1. the gas-phase reaction Si(NEtMe)(OMe)3 → Si(OMe)3 + NEtMe: a collision-limit estimate on CCSD(T)//PBE0-D3(BJ) (remark: not checked against measurements) log10 of the upper limit to the high-pressure-limit rate constant (s⁻¹) at 200 °C -27.2, log10 of the upper limit to the high-pressure-limit rate constant (s⁻¹) at 300 °C -18.9, log10 of the upper limit to the high-pressure-limit rate constant (s⁻¹) at 400 °C -13.1
2. the gas-phase reaction SnH2(OH2) → SnH2 + H2O: a collision-limit estimate on r²SCAN-D4//PBE0-D3(BJ) (remark: not checked against measurements) log10 of the upper limit to the high-pressure-limit rate constant (s⁻¹) at 200 °C 9.8, log10 of the upper limit to the high-pressure-limit rate constant (s⁻¹) at 300 °C 10.8, log10 of the upper limit to the high-pressure-limit rate constant (s⁻¹) at 400 °C 11.5
3. gas-phase reaction W(C6H6)2 → W(C6H6) + C6H6: a collision-limit estimate on PBE0-D3(BJ) (remark: not checked against measurements; a ground state's spin is unsure) log10 of the upper limit to the high-pressure-limit rate constant (s⁻¹) at 200 °C -22.8, log10 of the upper limit to the high-pressure-limit rate constant (s⁻¹) at 300 °C -15.4, log10 of the upper limit to the high-pressure-limit rate constant (s⁻¹) at 400 °C -10.2
4. gas-phase reaction AlPhCl2 → AlCl2 + Ph: a collision-limit estimate on r²SCAN-D4//PBE0-D3(BJ) (remark: not checked against measurements) log10 of the upper limit to the high-pressure-limit rate constant (s⁻¹) at 200 °C -20.4, log10 of the upper limit to the high-pressure-limit rate constant (s⁻¹) at 300 °C -13.4, log10 of the upper limit to the high-pressure-limit rate constant (s⁻¹) at 400 °C -8.5